| crystal | case | theory | remark | ¹⁷O isotropic hyperfine coupling constant [MHz] | electron–nuclear dipolar coupling constant T for ¹⁷O (A∥ = A_iso + 2T) [MHz] | ¹⁷O quadrupole coupling constant [MHz] | ∫(ρ↑ − ρ↓) dV over the atom's Voronoi cell [electrons] |
|---|---|---|---|---|---|---|---|
| anatase (TiO₂) | oxygen-site nitrogen adjacent to oxygen-site fluorine, charge +1, spin 1/2, about Cs symmetry, nucleus: O with 3 Ti at 1.92 to 2.00 Å, 3.05 Å from the atom with the most spin, mean of 2 alike | PBEsol on HSE06 geometries | this charge is never the stable one | -1.78 | -2.95 | 0.88 | 0.019 |